DFT results

According to DFT (r2SCAN), RuGaAl (I4mm) has a D_calc of 7.95 g/cm³, an energy above the convex hull of competing phases of 45 meV atom⁻¹, an atomization energy per atom of 4.82 eV per atom and a density of states at the Fermi level of 0.06 per eV per atom.

At the r²SCAN with the gap of HSE06, with independent particles level, Ti₂PbBaO₆ (P3m1, No. 156) shows a largest principal refractive index at 532 nm of 2.52.

According to DFT (r2SCAN), ZnSi₂PN₅ (P2₁, No. 4) has a ΔH_f of -0.80 eV per atom.

According to AMSET without the carriers' screening of phonons (r²SCAN's bands fitted to HSE06's, with spin-orbit coupling), GeO (P2₁2₁2₁, No. 19) has an electron mobility at 900 K (AMSET) of 13 cm² V⁻¹ s⁻¹, a peak n-type thermoelectric power factor S²σ at 900 K from AMSET of 5.3 μW/(cm K²), an AMSET thermopower at n = 10¹⁹ cm⁻³ and T = 900 K of -354 uV/K, a zT_max (n-type, 900 K, assumed κ_lat) of 0.36, an electron drift mobility along the second-best axis at T = 900 K from AMSET of 9 cm² V⁻¹ s⁻¹ and a 1/τ_POP (electrons, pure crystal, 900 K) of 246.5 per ps.

At the DFT (r2SCAN) level, Sc4SbTe3 (Pm-3m) shows a net magnetic moment μ of 0.00 μ_B/atom.

According to DFT (r2SCAN), Cd₂PCl (I4̄2d, No. 122) has a D_calc of 4.34 g/cm³, an energy above the convex hull of competing phases of 41 meV atom⁻¹ and an atomization energy per atom of 2.29 eV per atom.

At the r²SCAN+rVV10 level, InKSe (Pmn2₁, No. 31) shows a net magnetic moment μ of 0.00 μ_B/atom.

According to phonons alone in r²SCAN, at 300 K, Rh₃HoB₂ (P6/mmm, No. 191) has a r2SCAN electron mean free path at room temperature of 4.6 nm.

At the DFT (r2SCAN) level, AlCu₄Si (P3m1, No. 156) shows a ΔH_f of -0.06 eV per atom.

At the r²SCAN+rVV10 level, CuSbSe (Pnma) shows a ΔH_f of -0.15 eV per atom.

According to DFT (r2SCAN), LiSrAlF6 (P-31c) has a ΔH_f of -3.87 eV per atom.

According to linear response in PBEsol, Re₄Mo₃W (Pmm2, No. 25) has an electron-phonon coupling strength of 1.38.

At the DFT (r2SCAN) level, VRuO₄ (Cmmm, No. 65) shows a width of the photon-energy range with indefinite permittivity of 0.00 eV, a CIELAB chroma of 10, a color coordinate L* of 55, a redness (a*) of -8, a yellowness (b*) of -6 and a lowest plasma energy E_p over electric-field directions of 3.09 eV.

At the G0W0 with spin-orbit coupling level, Zn₂SiSe₄ (I4̄, No. 82) shows a calculated energy band gap of 3.15 eV.

At the the bands' velocities (r²SCAN, with PBEsol's spin-orbit correction) level, SnCuLi₂ (F4̄3m, No. 216) (spin-orbit: if heavy) shows a ħω_p (r2SCAN, incl. any SOC correction) of 6.72 eV.

According to HSE06+D3, AuSiAs (R3̄, No. 148) has a calculated energy band gap of 0.97 eV.

At the DFT (r2SCAN) level, SnAu₂ZnS₄ (C2/m, No. 12) shows a V/N of 21.9 A^3/atom.

At the r²SCAN+U level, Ti₂GaCu₂LiO₈ (Imm2, No. 44) shows a V/N of 10.6 A^3/atom.

According to hybrid DFT (HSE06), Al₃GaO₆ (Cm, No. 8) has a V/N of 9.7 A^3/atom.

At the DFT (r2SCAN) level, BaAl3 (Cmcm) shows a shear modulus of 35 GPa and a Young's modulus of elasticity of 84 GPa.

According to hybrid DFT (HSE06), WHfCu₅LiTe₈ (Imm2, No. 44) has a net magnetic moment μ of 0.00 μ_B/atom.

According to DFT (r2SCAN), WB₂ (R3̄m, No. 166) has a ΔH_f of -0.34 eV per atom.

According to hybrid DFT (HSE06), NiK₂F₆ (P6₃mc, No. 186) has a calculated minimum vertical gap between the valence and conduction bands of 4.62 eV.

At the the Boltzmann equation for a metal (r²SCAN, scaled by Ziman's formula, with PBEsol's spin-orbit correction) level, W₄Ta₅B₂ (Cmmm, No. 65) (spin-orbit: if heavy) shows a ρ_ph(77 K) from Ziman's formula (r2SCAN, with any SOC correction) of 1.21 μΩ cm.